With rev-vdW-DF2, we obtain for the transition state of phosphorus in-diffusion at the (10-11) surface of ruthenium (areal density 1.5 P nm⁻², hop between the lowest-energy on-surface site and the lowest-energy site 2.15–4.3 Å beneath the surface) (remark: the saddle leads to a state with a displaced host atom) a signed vertical distance of P above the clean slab's top atoms of -2.97 Å, a d<sub>min</sub>(P–Ru) of 2.11 Å and a QTAIM charge of P of 0.18 e. Calculations on the phosphorus atom adsorbed on the Al termination of NiAl(100) (1.5 P/nm², most stable site) with rev-vdW-DF2 yield a signed vertical distance of P above the clean slab's top atoms of 1.42 Å, a d<sub>min</sub>(P–Al) of 2.48 Å, a d<sub>min</sub>(P–Ni) of 2.84 Å and a QTAIM charge of P of -1.80 e.